{"compound": "hafnium(IV) oxide", "space_group": "P42/nmc", "system": "ε_biax = -3.6% in the (001) plane, all other strains zero", "method": "Hartree-Fock", "calculated energy gap [eV]": 14.95, "measured": "unstrained HfO2 (monoclinic, P21/c): band gap 5.7 eV"}